First-principles data

At the HSE06+D3(BJ) level, a V_S–F complex near the a-SiO2/1L-MoS2 interface (defect depth 1.5 Å from interface 1, host monolayer MoS2) (remark: one site in one model; not checked against measurements) shows a binding energy (positive if bound) relative to interstitial F 0.3 Å into the amorphous SiO2 (Fermi level at the VBM of monolayer MoS2) of 3.09 eV.